DFT results

We ran r2SCAN+rVV10 on InCa₂Cs₂Cl₇ (No. 139) and found that its effective mass of electrons is 1.20 m0.

When GeB₄O₇ (No. 31) is calculated with DFT-r2SCAN, the elastic stiffness constant C11 is 308 GPa, the elastic stiffness constant C12 is 69.2 GPa, the elastic stiffness constant C13 is 30.0 GPa, the elastic stiffness constant C22 is 344 GPa, the elastic stiffness constant C23 is 28.6 GPa and the elastic stiffness constant C33 is 345 GPa.

When Bi₄Pt₃PdBa₂ (No. 115) is calculated with r2SCAN+rVV10, the ρλ product along the least favorable axis is 67.2 ×10⁻¹⁶ Ω m².

We ran DFT-r2SCAN on InMn₂Zr₂ (No. 65) and found that its width of the hyperbolic frequency range is 0.00 eV and its mean ε2 over 800–2500 nm (interband only, no Drude term) is 32.

We ran r2SCAN+U on LiVO₄C (No. 14) and found that its V NQCC (absolute value) is 9.22 MHz, its highest V NQR frequency is 1.94 MHz, its C-site Vzz is 2.89 ×10²¹ V/m² and its EFG asymmetry (C) is 0.57.

We ran DFT-r2SCAN on Gd2Sc2Ge2C (I4/mmm) and found that its enthalpy of formation is -1.0 eV/atom.

When NiBa₂TeO₆ (No. 166) is calculated with r2SCAN+U, the conduction-band effective mass parallel to the ab plane is 5.7 m0 and the effective mass of electrons along the crystallographic c axis is 38 m0.

We ran DFT-r2SCAN on Zr2FeCo3 (P63/mmc) and found that its enthalpy of formation is -0.2 eV/atom.